First-principles data

Al14W [P42/mnm] | DFT-r2SCAN | ε2 at 3 eV excluding the intraband (Drude) term: 21 | ε2 at 5 eV excluding the intraband (Drude) term: 4.4
GdI3O9 [P21/c] | DFT-r2SCAN | opposite-spin valence band edge below the VBM: 0.07 eV | fully spin-polarised energy range at the bottom of the conduction band: 0.02 eV
Na3FeSe3 [P21/c] | DFT-r2SCAN | ⟨q_Bader⟩(Na): 0.86 e | ⟨q_Bader⟩(Fe): 0.98 e | ⟨q_Bader⟩(Se): -1.18 e
AgScSn [P-62m] | DFT-r2SCAN | PDOS(EF) of scandium 3d orbitals per eV per atom of Sc: 0.40 | PDOS(EF) of silver 4d orbitals per eV per atom of Ag: 0.018 | PDOS(EF) of tin 5s orbitals per eV per atom of Sn: 0.003 | PDOS(EF) of tin 5p orbitals per eV per atom of Sn: 0.084
IrSb2O6 [P42/mnm] | DFT-HSE06 | calculated E_gap with SO coupling: 0.00 eV
As3Eu3OTa [Pnma] | r2SCAN+rVV10 | size of the spin moment per europium atom with spin-orbit interaction included: 6.57 μ_B | net μ_spin (SOC): 20.91 μB per formula unit
Ba3CaLa2Cu6O13 [Cm] | DFT-r2SCAN | K0: 103 GPa
Hf2ZnSi [P21/m] | DFT-r2SCAN | K0: 143 GPa
Al3Hf2Ir2NiSc [Amm2] | DFT-r2SCAN | number of electrons in occupied 3d states per Sc atom: 1.9 | mean energy of the filled scandium 3d states measured from the Fermi level: -2.29 eV | number of electrons in occupied 5d states per Hf atom: 3.0 | mean energy of the filled hafnium 5d states measured from the Fermi level: -2.91 eV | number of electrons in occupied 3d states per Ni atom: 8.9 | mean energy of the filled nickel 3d states measured from the Fermi level: -2.22 eV
Al6Dy2PtSi4 [R-3m] | DFT-r2SCAN | unscreened intraband plasma energy: 4.04 eV | minimum unscreened plasma energy over polarizations: 2.04 eV | energy of the lowest-lying plasmon: 16.17 eV | solar absorptance αs (opaque): 48 % | visible light transmission (VLT) through a 10 nm film: 22 % | bandwidth of hyperbolic dispersion: 0.11 eV
CsLuMnSe3 [Cmcm] | r2SCAN+rVV10 | shortest Mn–Se bond length: 2.47 Å | shortest Lu–Se bond length: 2.82 Å | shortest Cs–Se bond length: 3.60 Å
Ag2Ba8Pt3 [C2/m] | DFT-r2SCAN | g(EF): 0.52 per eV per atom